According to DFT (PBEsol), HfTiN2(11-20) surface (#187) (d_slab = 4.5 Å) has a work function of 3.77 eV.
At the PET-OMat-S (machine-learned potential) level, HfZr5C2N4 (Pm) shows a bulk modulus of 233 GPa.
According to DFT (PBEsol), Cd3ZnTeSe3 (#38) has an electron effective mass of 0.06 electron masses.
According to DFT (PBE), a sheet of MoS2 has an ionization energy of 5.95 eV.
According to DFT (PBE), a neutral vacancy on the magnesium sublattice in MgZnSe2 (#186) (calculated in a cell of 32 atoms) (remark: doubtful: the moment doesn't fit the electron count, so bands are partly filled on this k-mesh) has a net spin moment of the cell of 1.879 μB and a largest spin moment on one atom of 0.234 μB.
According to DFT (LDA), the (11-20) surface of Ga5PAs2Sb2 (R3m) (6.2 Å film) has a calculated smallest direct gap of 0.341 eV.
At the PBE+D3(BJ) level, Ga3Sb2P(010) surface (#44) (d_slab = 12.5 Å) shows a surface energy of 0.68 J/m².
At the DFT (PBE) level, Ti substituting for Zr in C15 ZrMo2 (Fd-3m) (1 in 8) shows a substitution energy of 0.48 eV.